Computed values

DFT (r2SCAN) gives ScBaGe [P4/nmm] an ε_1 at 633 nm of 13 and an imaginary part of the relative permittivity at 633 nm of 12. DFT (r2SCAN) predicts that Ta3Nb4In [P4/mmm] has a Drude plasma energy ħΩ_p of 4.80 eV, a root-mean-square Fermi velocity of 4.03 ×10⁵ m/s, an interconnect figure of merit ρλ of 9.11 ×10⁻¹⁶ Ω m², a min. plasma freq. of 4.68 eV, a largest principal plasma frequency of 5.01 eV and a figure of merit ρλ along the optimal transport axis of 8.79 ×10⁻¹⁶ Ω m². DFT (r2SCAN) gives PbPuTiO6 [P-31c] an effective density of states at the valence band edge at 300 K of 3.2e+19 cm^-3, a valence-band separation E_v1 − E_v2 within the VBM spin channel of 0.00 eV and an absolute energy difference between the majority- and minority-spin VBMs of 0.71 eV. hybrid DFT (HSE06) predicts that AlMnTlF6 [Imma] has a max. abs. magnetic moment per Mn atom (within atomic spheres) of 4.25 μ_B. DFT (r2SCAN) predicts that Zn3AuCo2 [Cmmm] has a mean Bader charge on cobalt atoms of 0.04 e, a mean Bader charge on gold atoms of -0.84 e and a mean Bader charge on zinc atoms of 0.25 e. DFT (r2SCAN) gives AlPt5Pd2 [I4/mmm] an imaginary dielectric function ε_2 (interband only) at 3 eV of 12 and an imaginary dielectric function ε_2 (interband only) at 5 eV of 5.0. DFT (r2SCAN) gives CaIrGaAl [Cmc21] a ρλ along the worst axis of 39.4 ×10⁻¹⁶ Ω m². r2SCAN+rVV10 shifted to the HSE06 gap gives U3NaK3S8 [R-3m] a long-wavelength index of refraction of 2.26, an ion-clamped dielectric constant of 5.12, an index of refraction n for 589 nm light of 2.58, a zero-frequency electronic birefringence Δn(0) of 0.399, a birefringence Δn at 589 nm of 0.765 and a lowest photon energy with direct absorption coefficient α_dir ≥ 1 μm⁻¹ of 2.48 eV.